DFT results

CsBa3Ca12Nb16O48 [Fm-3] was studied in r2SCAN, where its bulk elastic modulus equals 185 GPa.

Within r2SCAN+rVV10, Bi8Sb [P-3m1] is found to have a bulk elastic modulus of 55 GPa.

Within PBEsol, Ti3HfN5 [#63] is found to have a bulk elastic modulus of 267 GPa.

Re2WN [#187] was studied in PBEsol, where its bulk elastic modulus equals 400 GPa.

Bi2SnSb2 [#164] was studied in r2SCAN, where its bulk elastic modulus equals 36 GPa.

ordered Sc2Hf0.5Ti0.5N3 [#5] was studied in r2SCAN, where its bulk elastic modulus equals 236 GPa.

Within r2SCAN, wurtzite magnesium sulphide is found to have a bulk elastic modulus of 60 GPa. Experiment gives MgS (Fm-3m) a bulk modulus of 78.9 GPa.

thallous selenide [#166] was studied in r2SCAN+rVV10, where its bulk elastic modulus equals 22 GPa.